First-principles data

[r2SCAN+rVV10] AlSiCN (P3m1): enthalpy of formation = -0.50 eV atom⁻¹